Computed values

hybrid DFT (HSE06) predicts that the (010) facet of Sc$_7$Ge$_2$Te$_2$ (Imm2) (6.9 Å thick) has a work function of 3.89 eV.
DFT (r2SCAN) predicts that Sb at the Se position (next to 4 Zn) in CdZn$_3$Se$_4$ (P$\bar{4}$m2) (1 of 16 replaced) has a substitution energy of 2.55 eV.